{"compound": "low-density a-InGaZnO₄ (ρ = 5.24 g/cm³)", "system": "Zn atom (bonded to 5 O at 1.96 to 2.16 Å), pristine, quenched model 2", "method": "r2SCAN with semicore states", "remark": "such values missed their lab check; a learned potential made the glass", "⁶⁷Zn quadrupolar coupling constant C_Q [MHz]": 11.7}